1. K₂AlF₅ (potassium pentafluoroaluminate) in P4/mmm, (100) face: r²SCAN surface energy σ 0.30 J m⁻²
2. Mn₃CoSi (100) surface in P2₁3: r²SCAN surface energy σ 1.96 J m⁻²
3. HoSeF (011) surface in Pnma: r2SCAN+rVV10 surface energy σ 0.71 J m⁻²
4. In₂Se₂S (110) surface in I4₁md: r2SCAN+rVV10 (remark: perhaps lowered by a distortion) surface energy σ 0.46 J m⁻²
5. Hf₄AlP (332) surface in P4/mcc: r²SCAN surface energy σ 2.09 J m⁻²
6. kesterite-type Cu₂ZnSiTe₄ (102) surface: r²SCAN surface energy σ 0.43 J m⁻²
7. CaLaCrMoO₆ (111) surface in Pc: r²SCAN (remark: may be polar) surface energy σ 1.44 J m⁻²
8. Zr2Rh3Pd3 in Pmmm, (010) surface: r²SCAN surface energy σ 2.14 J m⁻²